Relaxed structures from a DFT study of the reaction AlH3(N(CH3)3)* → AlH2(N(CH3)3)* + H* on Al-terminated RuAl(100) precovered with 5.6 Cl per nm²

They can include metastable forms and reference structures, such as a clean host or a free molecule. Learned potentials proposed many of the starting structures, and made any amorphous part.

A slab (Al48Cl6Ru36), relaxed in rev-vdW-DF2 with the first 48 atoms held:
90
Lattice="10.7907 0 0 -4.1503 9.9606 0 0 0 27.5" pbc="T T F"
Al 0 0 6
Al 4.15 0.83 6
Al 8.3 1.66 6
Al 1.66 2.49 6
Al 5.81 3.32 6
Al -0.83 4.15 6
Al 3.32 4.98 6
Al 7.471 5.81 6
Al 0.83 6.64 6
Al 4.98 7.471 6
Al -1.66 8.3 6
Al 2.49 9.131 6
Ru 2.075 0.415 7.496
Ru 6.225 1.245 7.496
Ru -0.415 2.075 7.496
Ru 3.735 2.905 7.496
Ru 7.886 3.735 7.496
Ru 1.245 4.565 7.496
Ru 5.395 5.395 7.496
Ru -1.245 6.225 7.496
Ru 2.905 7.056 7.496
Ru 7.055 7.886 7.496
Ru 0.415 8.716 7.496
Ru 4.565 9.546 7.496
Al 0 0 8.993
Al 4.15 0.83 8.993
Al 8.3 1.66 8.993
Al 1.66 2.49 8.993
Al 5.81 3.32 8.993
Al -0.83 4.15 8.993
Al 3.32 4.98 8.993
Al 7.471 5.81 8.993
Al 0.83 6.64 8.993
Al 4.98 7.471 8.993
Al -1.66 8.3 8.993
Al 2.49 9.131 8.993
Ru 2.075 0.415 10.489
Ru 6.225 1.245 10.489
Ru -0.415 2.075 10.489
Ru 3.735 2.905 10.489
Ru 7.886 3.735 10.489
Ru 1.245 4.565 10.489
Ru 5.395 5.395 10.489
Ru -1.245 6.225 10.489
Ru 2.905 7.056 10.489
Ru 7.055 7.886 10.489
Ru 0.415 8.716 10.489
Ru 4.565 9.546 10.489
Al 0.01 0.001 11.982
Al 4.137 0.84 11.978
Al 8.305 1.678 11.977
Al 1.645 2.495 12.014
Al 5.791 3.331 11.982
Al -0.803 4.134 11.989
Al 3.324 4.984 12.008
Al 7.472 5.794 11.977
Al 0.85 6.624 12.003
Al 4.963 7.473 11.985
Al -1.657 8.313 11.964
Al 2.487 9.114 11.967
Ru 6.236 1.249 13.502
Ru 3.703 2.919 13.547
Ru 7.884 3.735 13.499
Ru 5.413 5.44 13.539
Ru -1.241 6.223 13.492
Ru 7.059 7.851 13.475
Ru 0.418 8.705 13.492
Ru 4.562 9.578 13.47
Ru 2.044 0.417 13.553
Ru -0.431 2.034 13.565
Ru 1.278 4.571 13.591
Ru 2.92 7.038 13.574
Al 4.15 0.83 14.774
Al 5.799 3.341 14.791
Al -0.828 4.146 14.791
Al -1.656 8.287 14.78
Al 2.498 9.126 14.776
Al 5.001 7.538 14.924
Al 6.608 9.891 14.932
Al 8.278 1.69 14.987
Al 1.624 2.479 15.027
Al 3.367 4.99 15.031
Al 7.502 5.781 14.979
Al 0.819 6.648 14.995
Cl 5.813 8.709 16.836
Cl 7.92 1.737 17.124
Cl 3.819 5.034 17.146
Cl 7.762 5.65 17.118
Cl 0.579 7.025 17.119
Cl 1.456 2.134 17.16
